Calculated properties

## coincidence interface of W(001) with TiN(001), lattices matched 8:9 by surface cells, in-plane rotation 45°, TiN lattice strained to fit by -0.2% and -0.2%
RPBE results
remark: not checked against measurements; an idealized interface; a lower structure may exist
work of cleaving inside the W, leaving its interfacial layer attached: 4.85 J m⁻²